Simulation summary

HSE gives a Tc substitutional on Hf in m-hafnium dioxide (charge -2, spin 1/2, about C1 symmetry, nucleus: O with 2 Hf at 2.00 to 2.03 Å and 1 Tc at 2.07 Å, 2.07 Å from the atom with the most spin) an isotropic part of the ¹⁷O hyperfine tensor of 1.67 MHz, an electron–nuclear dipolar coupling constant T for ¹⁷O (A∥ = A_iso + 2T) of -4.19 MHz, a ¹⁷O nuclear quadrupole coupling e²Qq/h of -1.77 MHz, an asymmetry parameter η of 0.88, a spin-up minus spin-down electron count in the atom's Voronoi cell of 0.029 electrons and a l = 1 component of the spin population in the atom's PAW sphere of 0.009 electrons.